First-principles data

Cu<sub>3</sub>O<sub>4</sub>Si (space group I-42m); spin-polarised G0W0@HSE06 (with r²SCAN+U's spin-orbit coupling added); splitting of the conduction edge between the spins by G0W0 from HSE06 with spin-orbit coupling: 0.00 eV; band gap by G0W0 from HSE06 with spin-orbit coupling: 1.40 eV; margin from the conduction edge up to the lowest empty d level by G0W0 from HSE06 with spin-orbit coupling: 0.00 eV
Cu<sub>3</sub>O<sub>5</sub>Sr<sub>2</sub> (space group Immm); spin-polarised G0W0@HSE06 (with r²SCAN+U's spin-orbit coupling added); splitting of the conduction edge between the spins by G0W0 from HSE06 with spin-orbit coupling: 0.00 eV; band gap by G0W0 from HSE06 with spin-orbit coupling: 3.22 eV; margin from the conduction edge up to the lowest empty d level by G0W0 from HSE06 with spin-orbit coupling: 0.00 eV
Cu<sub>2</sub>In<sub>2</sub>MnO<sub>6</sub>Zn (space group Pm); spin-polarised G0W0@HSE06 (with r²SCAN+U's spin-orbit coupling added); splitting of the conduction edge between the spins by G0W0 from HSE06 with spin-orbit coupling: 0.00 eV; band gap by G0W0 from HSE06 with spin-orbit coupling: 1.76 eV; margin from the conduction edge up to the lowest empty d level by G0W0 from HSE06 with spin-orbit coupling: 4.38 eV
FeV(BO3)2 (space group P312); spin-polarised G0W0@HSE06 (with r²SCAN+U's spin-orbit coupling added); splitting of the conduction edge between the spins by G0W0 from HSE06 with spin-orbit coupling: 1.69 eV; band gap by G0W0 from HSE06 with spin-orbit coupling: 3.28 eV; margin from the conduction edge up to the lowest empty d level by G0W0 from HSE06 with spin-orbit coupling: 0.00 eV